Computed values

crystal	case	functional	remark	result
reaction Rh(EtCp)(CO)2* → Rh(CO)2* + (EtCp)* on Rh(111) precovered with 1.3 (EtCp) per nm²	simulation cell of 1.57 nm² in the surface plane	harmonic transition-state theory on optB88-vdW//rev-vdW-DF2	the same calculation in rev-vdW-DF2 missed its lab check on clean surfaces' barriers; only an estimate, as no saddle converged; may be too fast, as any rise to the separated fragments isn't counted	log10 of the forward rate constant in s⁻¹ at 200 °C 0.8; log10 of the forward rate constant in s⁻¹ at 300 °C 2.9; log10 of the forward rate constant in s⁻¹ at 400 °C 4.3; log10 γ (reaction probability per gas-phase collision with the surface, no blocking by the layer, 300 °C) 0.0
Al(C2H5)2I* → Al(C2H5)2* + I* on Al/Cu-terminated θ-CuAl2(101)	-	harmonic transition-state theory on RPBE//rev-vdW-DF2	a bond is so stretched that an adsorbate may be little more than its pieces; no saddle was found on the path	log10 of the forward rate constant in s⁻¹ at 200 °C 13.0; log10 of the forward rate constant in s⁻¹ at 300 °C 13.1; log10 of the forward rate constant in s⁻¹ at 400 °C 13.1
reaction Ru(C2H5)Cp(CO)2* → Ru(cyclo[CCHCHCHCH])(C2H5)(CO)2* + H* on Ru(10-15) precovered with 1.8 (Cp) per nm²	simulation cell of 1.69 nm² in the surface plane	harmonic transition-state theory on RPBE//rev-vdW-DF2	may be too fast, as any rise to the separated fragments isn't counted	log10 of the forward rate constant in s⁻¹ at 200 °C 2.2; log10 of the forward rate constant in s⁻¹ at 300 °C 3.8; log10 of the forward rate constant in s⁻¹ at 400 °C 4.9; log10 γ (reaction probability per gas-phase collision with the surface, no blocking by the layer, 300 °C) -10.6
reaction Ni(iPr-dad)2* → Ni(iPr-dad)* + iPr-dad* on Al-terminated NiAl(100)	iPr-dad: 1,4-diisopropyl-1,4-diazabutadiene	harmonic transition-state theory on rev-vdW-DF2	this method missed its lab check on barriers; the path may rise further; only an estimate, as no saddle converged	log10 of the forward rate constant in s⁻¹ at 200 °C 11.7; log10 of the forward rate constant in s⁻¹ at 300 °C 11.9; log10 of the forward rate constant in s⁻¹ at 400 °C 12.0; log10 of the reverse rate constant in s⁻¹ at 300 °C, per site at unit coverages -29.5; log10 γ at 300 °C, γ = reaction probability per gas-surface collision 0.0